We ran GGA-PBEsol on Mg12CSe11 [Cc] (middle pair) (remark: doubtful: the cells may be in different spin or electronic states, so their differences needn't come from the stated change) and found that its E(pair) − E(isolated defects) is -0.447 eV.

When Hf3Nb6Al5Hg [Pmc21] (far pair) is calculated with HSEsol (remark: doubtful: it includes the strain energy of another functional's geometry), the E(pair) − E(isolated defects) is -0.032 eV.

When Sr3Hf3HO8 [I4/mcm] (middle pair) is calculated with r2SCAN+rVV10 (remark: doubtful: the cell's symmetry or starting geometry may have kept it from a lower structure), the E(pair) − E(isolated defects) is -0.512 eV.

We ran r²SCAN on BeZn8Te9 [R3m] (far pair) and found that its E(pair) − E(isolated defects) is -0.050 eV.

We ran PET-MAD-S 1.6 (machine-learned potential) on TiV13Co2 [Imma] (middle pair) (remark: doubtful: the cells may differ in a second way, such as a distortion that only some of them made, so their differences needn't come from the stated change) and found that its E(pair) − E(isolated defects) is -0.006 eV.

When Hf10MoGe5 [C2/m] (close pair) is calculated with HISS (remark: doubtful: it includes the strain energy of another functional's geometry), the E(pair) − E(isolated defects) is -0.727 eV.

When Sc3Ir6Al2Ga19 [C2] (close pair) is calculated with r²SCAN (remark: doubtful: the cells may differ in a second way, such as a distortion that only some of them made, so their differences needn't come from the stated change), the E(pair) − E(isolated defects) is -0.305 eV.

We ran PET-OMAD-S (machine-learned potential) on Ag4Hg2Ge2PS7 [Cm] (far pair) and found that its E(pair) − E(isolated defects) is 0.052 eV.

When Be2Cu4Sn2PS7 [Ima2] (middle pair) is calculated with PET-MAD-S 1.6 (machine-learned potential), the E(pair) − E(isolated defects) is -0.243 eV.

When La4Pt2Pd6Al7Ni [P-42m] (far pair) is calculated with TM (remark: doubtful: it includes the strain energy of another functional's geometry), the E(pair) − E(isolated defects) is -0.099 eV.

When V8CdIr7 [C2/m] (far pair) is calculated with SevenNet-0 (machine-learned potential) (remark: doubtful: the cell, or its vacuum, may be too small for this result), the E(pair) − E(isolated defects) is 0.103 eV.

We ran SevenNet-0 (machine-learned potential) on Ag11AuSn4 [Pm] (close pair) and found that its E(pair) − E(isolated defects) is 0.012 eV.

When Li2Ga22Ge3 [P1] (middle pair) is calculated with GGA-PBEsol (remark: doubtful: the cells may differ in a second way, such as a distortion that only some of them made, so their differences needn't come from the stated change), the E(pair) − E(isolated defects) is -0.845 eV.

When Ba2Sr2Ge2AsSe7 [P1] (middle pair) is calculated with HSE (remark: doubtful: the reference from which the result counts may be unsound), the E(pair) − E(isolated defects) is -0.595 eV.

We ran MACE-MPA-0 (machine-learned potential) on ordered Hf0.25Zr1.75S [Cmc21] (far pair) and found that its E(pair) − E(isolated defects) is -0.005 eV.

When Ru2Co2Cu4Al7Cd [Imm2] (middle pair) is calculated with r²SCAN (remark: doubtful: the reference from which the result counts may be unsound), the E(pair) − E(isolated defects) is -0.922 eV.